r²SCAN+rVV10 gives a KBaCu₂Sb₂(120) slab (Pnnm) a work function of 3.06 eV.